Calculated properties

With PBEsol, we obtain for arsenic on the sulfur site (AsS) (site 2 of 3) in Mg2Cd3S3Te2 in Cm (substitution level 1/9) a substitution energy E_sub of 1.9 eV. With r²SCAN, we obtain for indium on the antimony site (InSb) in Hf3Ti7Ga3Sb3 in P-62m (substitution level 1/6) a substitution energy E_sub of 1.2 eV. Calculations on O substituting for F (site 1 of 3) in CuZnF5 in C2/c (1 in 20) with SevenNet-l3i5 (machine-learned potential) (remark: not the ground state) yield a substitution energy E_sub of 2.6 eV. With PET-MAD-S 1.6 (machine-learned potential), we obtain for Al substituting for Hg (site 3 of 3) in Hg3Zn5S6Se2 in P3m1 (1 in 9) a substitution energy E_sub of -2.1 eV. Calculations on niobium on the zirconium site (NbZr) (site 3 of 3) in Zr3SSe3Te2 in P3m1 (substitution level 1/12) with optB88-vdW (remark: doubtful: it includes the strain energy of another functional's geometry) yield a substitution energy E_sub of 2.4 eV. With r2SCAN+rVV10, we obtain for Mn substituting for Ti in ZrTi2V3C6 in C2/m (1 in 4) (remark: doubtful: it includes the strain energy of another functional's geometry) a substitution energy E_sub of 2.8 eV. Calculations on bismuth on the titanium site (BiTi) (6-fold site) in LiScTi2O6 in R3 (substitution level 1/8) with r2SCAN+D3(BJ) yield a substitution energy E_sub of 7.9 eV. With AM05, we obtain for antimony at a substitutional site (SbW) in W in Im-3m (substitution level 1/32) (remark: doubtful: it includes the strain energy of another functional's geometry) a substitution energy E_sub of 1.6 eV. Calculations on silicon on the nitrogen site (SiN) (site 3 of 7) in Y3Sc4N7 in Imm2 (substitution level 1/14) with TM (remark: doubtful: it includes the strain energy of another functional's geometry) yield a substitution energy E_sub of 5.5 eV. With optB88-vdW, we obtain for zinc on the germanium site (ZnGe) (9-fold site) in LaNi6Ge4 in P-6m2 (substitution level 1/12) (remark: doubtful: it includes the strain energy of another functional's geometry) a substitution energy E_sub of 0.7 eV. With AM05, we obtain for molybdenum on the gallium site (MoGa) in SC16 GaAs (substitution level 1/16) (remark: doubtful: it includes the strain energy of another functional's geometry) a substitution energy E_sub of 2.4 eV. Calculations on thallium on the gallium site (TlGa) in MgGa2SnAs4 in I-42m (substitution level 1/8) with mBEEF (remark: doubtful: it includes the strain energy of another functional's geometry) yield a substitution energy E_sub of 0.9 eV. With HSE06, we obtain for arsenic on the antimony site (AsSb) (13-fold site) in Ti2Fe3Sb2 in R3m (substitution level 1/8) a substitution energy E_sub of -0.4 eV. With SevenNet-l3i5+D3(BJ) (machine-learned potential), we obtain for nitrogen on the oxygen site (NO) in ordered Ga0.5Al0.5O in R-3m (substitution level 1/14) a substitution energy E_sub of 3.5 eV. Calculations on barium on the lanthanum site (BaLa) in Mg9LaY2 in R-3m (substitution level 1/4) with HSE06 yield a substitution energy E_sub of 0.2 eV. With r²SCAN, we obtain for boron on the carbon site (BC) (site 4 of 4) in Ti4Ta3NbC8 in P-1 (substitution level 1/16) a substitution energy E_sub of 0.6 eV.